| compound | space group | case | functional | wave-like tunneling fraction of κ_L at 300 K from the HSE06 Boltzmann transport equation with one element's atomic mass altered [%] | relative contribution of four-phonon processes to the scattering of heat-carrying modes at 300 K, from the HSE06 Boltzmann transport equation with the atomic mass of one element modified [%] | MFP above which phonons carry half of the heat at 300 K (HSE06 Boltzmann transport, mass of one element altered) [nm] | a-axis lattice thermal conductivity at 300 K (BTE, HSE06, atomic mass of one element modified) [W/m-K] | κ_L along b at 300 K (BTE, HSE06, one element's mass modified) [W/m-K] | lattice thermal conductivity along the c axis at 300 K (BTE, HSE06) with the atomic mass of one element altered [W/m-K] |
|---|---|---|---|---|---|---|---|---|---|
| SnGe4Si2 | No. 2 | temperature: 300, mass of: Si, mass: 72.6 | Boltzmann equation in the hybrid HSE06, with Si's mass set to 72.6 | 1.07 | 6.3 | 518.9 | 26.07 | 25.67 | 26.53 |
| delafossite CuAlO2 | No. 166 | temperature: 300, mass of: Al, mass: 69.7 | Boltzmann equation in the hybrid HSE06, with Al's mass set to 69.7 | 0.25 | 8.7 | 192.0 | 39.11 | 39.11 | 63.87 |
| KCuO2 | No. 63 | temperature: 300, mass of: K, mass: 12.5 | Boltzmann equation in the hybrid HSE06, with K's mass set to 12.5 | 3.76 | 18.0 | 15.3 | 2.20 | 3.40 | 18.82 |
| pyrite-type SnO2 | No. 205 | temperature: 300, mass of: O, mass: 4.0 | Boltzmann equation in the hybrid HSE06, with O's mass set to 4 | 0.70 | 1.9 | 74.6 | 39.14 | 39.14 | 39.14 |
| SrCeCu2O4 | C2/m | temperature: 300, grain: 50, mass of: Sr, mass: 140.0 | Boltzmann equation in the hybrid HSE06, with Sr's mass set to 140 | 1.57 | 7.2 | 103.6 | 12.75 | 9.12 | 7.92 |
| LiAlSn3O8 | No. 186 | temperature: 300, mass of: Li, mass: 1.0 | Boltzmann equation in the hybrid HSE06, with Li's mass set to 1 | 2.02 | 2.3 | 111.3 | 16.26 | 16.26 | 13.18 |
| AgPtRhO4 | P2/m | temperature: 300, mass of: Pt, mass: 48.0 | Boltzmann equation in the hybrid HSE06, with Pt's mass set to 48 | 0.00 | 13.0 | 101.2 | 61.12 | 87.70 | 28.47 |
| Ag2RhIrS4 | No. 164 | temperature: 300, mass of: Rh, mass: 27.0 | Boltzmann equation in the hybrid HSE06, with Rh's mass set to 27 | 0.31 | 19.4 | 73.6 | 29.83 | 29.83 | 16.20 |
| ZnSi8S | No. 160 | temperature: 300, mass of: Zn, mass: 28.0 | Boltzmann equation in the hybrid HSE06, with Zn's mass set to 28 | 0.58 | 8.2 | 72.0 | 37.21 | 37.21 | 19.57 |
| HgAl2SnP4 | No. 82 | temperature: 300, grain: 50, mass of: Al, mass: 69.7 | Boltzmann equation in the hybrid HSE06, with Al's mass set to 69.7 | 0.39 | 16.0 | 234.2 | 12.84 | 12.84 | 11.24 |
| chalcopyrite NaPN2 | No. 122 | temperature: 300, mass of: Na, mass: 6.9 | Boltzmann equation in the hybrid HSE06, with Na's mass set to 6.9 | 1.50 | 9.6 | 68.4 | 29.60 | 29.60 | 24.20 |
| delafossite CuInO2 | - | temperature: 300, mass of: O, mass: 64.0 | Boltzmann equation in the hybrid HSE06, with O's mass set to 64 | 1.00 | 7.0 | 46.7 | 14.20 | 14.20 | 22.12 |
| TiGe2O6 | No. 136 | temperature: 300, grain: 20, mass of: Ge, mass: 47.9 | Boltzmann equation in the hybrid HSE06, with Ge's mass set to 47.9 | 5.31 | 3.9 | 42.3 | 17.28 | 17.28 | 23.73 |